Simulation summary

amorphous InGaZnO4, Zn atom (bonded to 4 O; 3.91 Å from the defect) at an O vacancy holding one H (charge -1; as H on metal; the missing O was bonded to 3 In and 1 Ga; nearest metals In at 1.6 Å, In at 1.8 Å, In at 2.2 Å, Zn at 3.5 Å and Ga at 3.6 Å); r²SCAN (remark: not checked against measurements; a learned potential made the glass; metals trap two of the electrons, and in HSE06 such forms are almost never as stable as charge +1; without the cell's charged background, about 0.2 eV higher per unit of positive charge; with the core hole its sign may differ); Zn 1s binding energy shift without final-state effects, relative to the Zn average in the defect-free film: -0.09 eV; initial-state ΔBE(Zn 1s) vs. the same atom without the defect: -0.10 eV
non-crystalline In–Ga–Zn oxide with [In]:[Ga]:[Zn] = 1:3:6, Zn atom (bonded to 4 O; 3.61 Å from the defect) at interstitial H (charge +1; as a hydroxyl; nearest metals Zn at 2.5 Å, Zn at 2.5 Å, In at 2.7 Å, Ga at 2.9 Å and Zn at 3.0 Å); r²SCAN (remark: not checked against measurements; a learned potential made the glass; the structure isn't a minimum in HSE06; without the cell's charged background, about 0.2 eV higher per unit of positive charge; with the core hole its sign may differ); Zn 1s binding energy shift without final-state effects, relative to the Zn average in the defect-free film: -0.16 eV; initial-state ΔBE(Zn 1s) vs. the same atom without the defect: 0.01 eV
amorphous In-Ga-Zn oxide (In:Ga:Zn = 1:1:4), Zn atom (with a share of the trapped electrons; neighbours O at 1.98, 2.03 and 2.03 Å; nearest metal Zn at 2.52 Å; 1.76 Å from the defect) at an O vacancy (charge 0; the missing O was bonded to 4 Zn; nearest metals Zn at 1.5 Å, Zn at 1.8 Å, Zn at 1.9 Å, Zn at 3.2 Å and Zn at 3.3 Å); r²SCAN (remark: not checked against measurements; a learned potential made the glass; with the core hole its sign may differ); Zn 1s binding energy shift without final-state effects, relative to the Zn average in the defect-free film: 0.68 eV; initial-state ΔBE(Zn 1s) vs. the same atom without the defect: 0.76 eV
amorphous In-Zn oxide (In:Zn = 1:1), Zn atom (bonded to 4 O; 3.05 Å from the defect) at interstitial H (charge -1; as a hydroxyl; nearest metals Zn at 2.3 Å, In at 2.5 Å, In at 2.6 Å, In at 2.8 Å and In at 2.8 Å); r²SCAN (remark: not checked against measurements; a learned potential made the glass; metals trap two of the electrons, and in HSE06 such forms are almost never as stable as charge +1; includes a lasting rearrangement of the glass; without the cell's charged background, about 0.2 eV higher per unit of positive charge; with the core hole its sign may differ); Zn 1s binding energy shift without final-state effects, relative to the Zn average in the defect-free film: 0.27 eV; initial-state ΔBE(Zn 1s) vs. the same atom without the defect: 0.01 eV
non-crystalline In–Ga–Zn oxide with [In]:[Ga]:[Zn] = 4:2:3, Zn atom (bonded to 4 O; 2.47 Å from the defect) at interstitial H (charge -1; as a hydroxyl; nearest metals Ga at 2.3 Å, Zn at 2.5 Å, Zn at 2.5 Å, Zn at 2.5 Å and Ga at 2.6 Å); r²SCAN (remark: not checked against measurements; a learned potential made the glass; it may ionize in a larger cell; metals trap two of the electrons, and in HSE06 such forms are almost never as stable as charge +1; without the cell's charged background, about 0.2 eV higher per unit of positive charge; with the core hole its sign may differ); Zn 1s binding energy shift without final-state effects, relative to the Zn average in the defect-free film: 0.26 eV; initial-state ΔBE(Zn 1s) vs. the same atom without the defect: 0.31 eV
non-crystalline In–Ga–Zn oxide with [In]:[Ga]:[Zn] = 1:1:2, Zn atom (bonded to 4 O; 2.86 Å from the defect) at interstitial H (charge -1; as H on metal; nearest metals Zn at 1.8 Å, In at 1.9 Å, Zn at 2.9 Å, Ga at 3.0 Å and Zn at 3.2 Å); r²SCAN (remark: not checked against measurements; a learned potential made the glass; usually not the lowest form at this charge; without the cell's charged background, about 0.2 eV higher per unit of positive charge; with the core hole its sign may differ); Zn 1s binding energy shift without final-state effects, relative to the Zn average in the defect-free film: 0.17 eV; initial-state ΔBE(Zn 1s) vs. the same atom without the defect: -0.04 eV
amorphous In-Zn oxide (In:Zn = 1:3), Zn atom (bonded to 4 O; 2.38 Å from the defect) at interstitial H (charge -1; as a hydroxyl; nearest metals Zn at 2.2 Å, Zn at 2.4 Å, Zn at 2.4 Å, In at 2.6 Å and Zn at 2.7 Å); r²SCAN (remark: not checked against measurements; a learned potential made the glass; it may ionize in a larger cell; metals trap two of the electrons, and in HSE06 such forms are almost never as stable as charge +1; includes a lasting rearrangement of the glass; without the cell's charged background, about 0.2 eV higher per unit of positive charge; with the core hole its sign may differ); Zn 1s binding energy shift without final-state effects, relative to the Zn average in the defect-free film: -0.11 eV; initial-state ΔBE(Zn 1s) vs. the same atom without the defect: -0.08 eV
non-crystalline In–Ga–Zn oxide with [In]:[Ga]:[Zn] = 2:1:1, Zn atom (bonded to 4 O; 3.44 Å from the defect) at an O vacancy holding one H (charge +1; as H on metal; the missing O was bonded to 1 In, 1 Ga and 2 Zn; nearest metals In at 1.9 Å, Zn at 2.0 Å, Zn at 2.1 Å, Ga at 2.2 Å and Ga at 3.6 Å); r²SCAN (remark: not checked against measurements; a learned potential made the glass; without the cell's charged background, about 0.2 eV higher per unit of positive charge; with the core hole its sign may differ); Zn 1s binding energy shift without final-state effects, relative to the Zn average in the defect-free film: -0.43 eV; initial-state ΔBE(Zn 1s) vs. the same atom without the defect: 0.03 eV